DFT results

## SnWS4 (Cm), fixed WSnSe4 cell
r2SCAN+rVV10 results
average distance from each atom to its closest neighbor: 2.443 angstrom

## Ga4Ca3Si2 (C2/m), under uniaxial strain of +2% in the [100] direction, other dimensions fixed
r²SCAN results
average distance from each atom to its closest neighbor: 2.665 angstrom
shortest bond length from Ga to its first coordination sphere: 2.399 angstrom
longest Ga bond length in the first coordination shell: 2.429 angstrom

## AlPt3CuTi (Amm2), fixed TiCuAg3Al cell
r²SCAN results
average distance from each atom to its closest neighbor: 2.641 angstrom
average of the 14 shortest interatomic distances from the Pt site: 2.929 angstrom

## Pb2In2S3Po2 (P-3m1), +2.4% biaxial strain in the (0001) plane, other dimensions held
r2SCAN+rVV10 results
average distance from each atom to its closest neighbor: 2.965 angstrom
shortest bond length from Po to its first coordination sphere: 2.934 angstrom
longest Po bond length in the first coordination shell: 2.934 angstrom

## Hf3SiO (Cmcm), applied [100]–[010] shear of +6.75%
r²SCAN results
average distance from each atom to its closest neighbor: 2.289 angstrom
shortest bond length from Hf to its first coordination sphere: 2.182 angstrom
longest Hf bond length in the first coordination shell: 2.476 angstrom

## copper chromate (CuCrO4) (Cmcm)
r²SCAN results
average distance from each atom to its closest neighbor: 1.710 angstrom
shortest bond length from O to its first coordination sphere: 1.642 angstrom
longest O bond length in the first coordination shell: 1.698 angstrom

## NaBa4Ta3O12 (Im-3m), +4.5% shear strain between [110] and [001]
HSE06 results
average distance from each atom to its closest neighbor: 2.158 angstrom
shortest bond length from O to its first coordination sphere: 1.887 angstrom
longest O bond length in the first coordination shell: 2.070 angstrom

## ZnS (Cmc21), on the lattice of MnS
PBEsol results
average distance from each atom to its closest neighbor: 2.316 angstrom
average of the 4 shortest interatomic distances from the Zn site: 2.326 angstrom